Simulation summary

beta-HfNI was studied in HSE06+D3, where its formation energy from the elements equals -1.59 eV atom⁻¹.
Tl2Si4O9 in P63/m was studied in r2SCAN meta-GGA, where its m_e* equals 0.76 m₀.
Sr(NO3)2 in Pa-3 was studied in r2SCAN+rVV10, where its mean refractive index change per unit pressure equals 11.60 10⁻³ per GPa, its largest stress-optical coefficient equals 18.41 per TPa, its maximum acousto-optical figure of merit n⁶p²/(ρv³) for longitudinal sound waves equals 6.60 10⁻¹⁵ s³/kg and its Brillouin figure (n⁷p²/ρv)_max equals 178.9 10⁻⁹ m² s/kg.
Tl2BaSe2 in R-3m was studied in r2SCAN+rVV10, where its volume equals 33.3 Å³/atom.
Na2PtTe2 in Cmc2_1 was studied in r2SCAN meta-GGA, where its theoretical density equals 6.00 g/cm3, its energy above the lowest-energy combination of other phases equals 10 meV/atom and its atomization energy per atom equals 3.30 eV atom⁻¹.
CaLuPd in P-62m was studied in DFT (PBE), where its magnetic moment equals 0.00 μB per atom.
Within vdW-DF-cx, chlorargyrite (AgCl) is found to have a magnetic moment of 0.00 μB per atom.
Na2Li2Cu4S5 in R-3m was studied in r2SCAN meta-GGA, where its minimum principal-axis plasma energy ħω_p,min equals 0.54 eV, its flat-surface absorptance averaged over the solar spectrum equals 64 % and its middle principal plasma frequency normalised by the highest equals 1.
Within r2SCAN meta-GGA, Sc2NS in P6_3/mmc is found to have a magnetic moment of 0.00 μB per atom.
Within r2SCAN meta-GGA, Sc5Zr3In4N4 in P3m1 is found to have a volume of 17.3 Å³/atom.
Ca3GeN3 in R-3 was studied in a calculation of effective masses (r2SCAN on HSE06's structure, without spin-orbit coupling), where its smallest principal effective mass of holes equals 0.69 m₀, its largest principal effective mass of holes equals 3.32 m₀, its energy separation to the next band at the valence band maximum equals 1.13 eV, its minimum CB to CB+1 separation ΔE_min around the CBM equals 2.09 eV and its smallest energy separation to the next band among states near the valence band maximum equals 0.94 eV.
Zr7N in R-3 was studied in DFT (PBEsol), where its signed spin polarisation of the current (majority +, minority −) equals 0.0 %.
Within rev-vdW-DF2, InI in Cmcm is found to have a theoretical density of 5.43 g/cm3 and an energy above the lowest-energy combination of other phases of -90 meV/atom. As measured, it has a density of 5.32 g/cm³ (orthorhombic, 298 K).
SrSn2N2 in R3m was studied in r2SCAN meta-GGA, where its theoretical density equals 5.94 g/cm3 and its atomization energy per atom equals 3.83 eV atom⁻¹.
Cu2Sb-type MnFeAs was studied in r2SCAN meta-GGA, where its formation energy from the elements equals -0.29 eV atom⁻¹.
Within r2SCAN meta-GGA, Y2Pb2Sn in P4/mmm is found to have a volume of 29.2 Å³/atom.
KNbWO6 in P1 was studied in r2SCAN meta-GGA, where its total (electronic + ionic) dielectric constant equals 54.0.
Li10Hf2MoN8 in P2_1/m was studied in r2SCAN meta-GGA, where its volume equals 9.8 Å³/atom.
Cs2NaBP2 in C2/m was studied in r2SCAN+rVV10, where its volume equals 31.2 Å³/atom.
LiMgH3 in Pna2_1 was studied in HSE06 hybrid DFT, where its calculated direct band gap equals 5.05 eV.
Within r2SCAN meta-GGA, Ta3Ru4Rh2B6 in P1 is found to have a theoretical density of 11.98 g/cm3, an atomization energy per atom of 7.05 eV atom⁻¹ and a DOS at the Fermi level of 0.492 per eV per atom.
Within HSE06 hybrid DFT, Ga2Se2S in Imm2 is found to have a magnetic moment of 0.00 μB per atom.
Within r2SCAN meta-GGA, Ti2H in Pmmm is found to have a formation energy from the elements of -0.21 eV atom⁻¹.
Zr2Si3 in Pmmn was studied in r2SCAN meta-GGA, where its bulk resistivity at room temperature equals 21.7 micro-ohm cm.